Computed values

Si: the Si(001) surface with 1 Al, 2 O and 1 H added, structure 727ceb; PBEsol; ΔE vs. initial structure: -1.12 eV